DFT results

Formula; System; Theory; Remark; Overall reaction energy, normalized per atom removed [eV]
ZnF2(101) facet; reaction Zn* + 2 F* + 2 Hhfac(g) → Zn vacancy + Zn(hfac)2(g) + 2 HF(g) at a top Zn atom (originally bonded to 5 F), cell area 1.32 nm²; RPBE//r2SCAN+rVV10; "r2SCAN+rVV10 missed its lab check on which materials etch; a structure isn't fully relaxed"; 1.34